formula, system, method, remark, result
CH3CH(CH3)NHCCH adsorbed on Co/Si-terminated CoSi(100), -, rev-vdW-DF2, -, shortest bond from adsorbate C to surface Si 1.89 Å; shortest bond from adsorbate C to surface Co 1.83 Å; longest C-C bond length within the adsorbate 1.53 Å; longest C-N bond length within the adsorbate 1.48 Å
CH3NCH on Si-terminated Mo5Si3(110), -, rev-vdW-DF2, -, shortest bond from adsorbate C to surface Si 1.90 Å; shortest bond from adsorbate C to surface Mo 2.28 Å; shortest bond from adsorbate N to surface Mo 2.11 Å; C-H bond length within the adsorbate 1.10 Å; longest C-N bond length within the adsorbate 1.47 Å
"CHCHCHCHCH adsorbed on the NiSi (010) facet terminated by nickel and silicon (b axis shortest, c axis longest)", -, rev-vdW-DF2, the surface itself rearranges, shortest bond from adsorbate C to surface Si 1.90 Å; shortest bond from adsorbate C to surface Ni 2.06 Å; longest C-C bond length within the adsorbate 1.51 Å
CF3 adsorbed on the clean Si-Co-Si-terminated CoSi2(111) surface, "non-dissociative adsorption, θ = 0.91 nm⁻²", rev-vdW-DF2, "at best metastable, as a reacted form is lower in r2SCAN+rVV10", shortest bond from adsorbate C to surface Si 1.98 Å
tmm adsorbed on Si-terminated tetragonal MoSi2(112), tmm: trimethylenemethane, rev-vdW-DF2, -, shortest bond from adsorbate C to surface Si 1.97 Å; longest C-C bond length within the adsorbate 1.50 Å
SiH3CH2CHCH2 on Si-terminated NiSi2(111), -, rev-vdW-DF2, -, shortest bond from adsorbate C to surface Si 1.95 Å; longest C-C bond length within the adsorbate 1.57 Å; C-Si bond length within the adsorbate 1.89 Å; Si-H bond length within the adsorbate 1.49 Å
CH3C adsorbed on Si-terminated C54-TiSi2(111), -, rev-vdW-DF2, -, shortest bond from adsorbate C to surface Si 1.89 Å; shortest bond from adsorbate C to surface Ti 2.23 Å; C-C bond length within the adsorbate 1.55 Å; C-H bond length within the adsorbate 1.10 Å
clean p(2×2) Si(100) with tilted (buckled) surface dimers and adsorbed Mo(CO)6, "non-dissociative adsorption, θ = 0.85 nm⁻²", r2SCAN+rVV10, "at best metastable, as a reacted form is lower in r2SCAN+rVV10", shortest bond from adsorbate C to surface Si 1.96 Å; shortest bond from adsorbate O to surface Si 1.83 Å; largest change in C-O bond length on adsorption 0.167 Å; largest change in Mo-C bond length on adsorption -0.111 Å
cyclic CCCHCHCH adsorbed on Si-terminated Mo3Si(110), -, rev-vdW-DF2, -, shortest bond from adsorbate C to surface Si 1.97 Å; shortest bond from adsorbate C to surface Mo 2.23 Å; longest C-C bond length within the adsorbate 1.51 Å; C-H bond length within the adsorbate 1.09 Å
"(benzene)(1,3-cyclohexadiene)ruthenium adsorbed on dried amorphous SiO2, with strained, exposed Si and 1.4 free OH per nm²", "non-dissociative adsorption, θ = 0.69 nm⁻²", r2SCAN+rVV10, "one small patch, and a learned potential made the glass; the surface is metastable, as it has a lower form", shortest bond from adsorbate C to surface Si 1.93 Å; largest change in Ru-C bond length on adsorption 0.212 Å; largest change in C-H bond length on adsorption 0.094 Å; largest change in C-C bond length on adsorption 0.053 Å
CCC adsorbed on Ru/Si-terminated CsCl-type RuSi(110), -, rev-vdW-DF2, -, shortest bond from adsorbate C to surface Si 1.92 Å; shortest bond from adsorbate C to surface Ru 2.14 Å; C-C bond length within the adsorbate 1.35 Å
"SiHCH2CHCH2 adsorbate on PtSi(011) with Si termination, indexed with axes b < a < c", -, rev-vdW-DF2, -, shortest bond from adsorbate C to surface Si 1.93 Å; shortest bond from adsorbate Si to surface Si 2.46 Å; shortest bond from adsorbate Si to surface Pt 2.48 Å; longest C-C bond length within the adsorbate 1.55 Å; C-Si bond length within the adsorbate 1.94 Å; Si-H bond length within the adsorbate 1.50 Å